Simulation summary

Crystal, Space group, Functional, Remark, Enthalpy of formation [eV atom⁻¹]
Ru4CN2O, "P2/m, No. 10", HSE06 hybrid DFT, doubtful: it includes the strain energy of another functional's geometry, 0.65
ScSiSe3, "R-3, No. 148", DFT-LDA, -, -1.08
BaSr5S2Se4, Cm, r2SCAN meta-GGA, -, -2.40
TaNbN2, "P-62m, No. 189", DFT-LDA, -, -1.58
Ti2Pt2GaSb, "I-42d, No. 122", r²SCAN+rVV10, doubtful: it includes the strain energy of another functional's geometry, -0.95
Fe2As2O7, "C2/m, No. 12", r2SCAN meta-GGA, doubtful: it relaxed to a cell whose proportions differ from the given one's by over 8%, -1.35
Hf2BC, "Amm2, No. 38", PET-MAD-S 1.6 (machine-learned potential), -, -0.61
BeZnSi2As4, "I-4, No. 82", GGA-PBEsol, -, -0.18
SnPbGe2Si8, "P1, No. 1", r2SCAN meta-GGA, -, 0.11
MgCd2Zn2Se5, Imm2, TM, doubtful: it includes the strain energy of another functional's geometry, -0.69
Na2PbSnCl6, "R3, No. 146", optB88-vdW, doubtful: it includes the strain energy of another functional's geometry, -1.60
TiTa2W3, "P4/mmm, No. 123", GGA-PBEsol, -, -0.03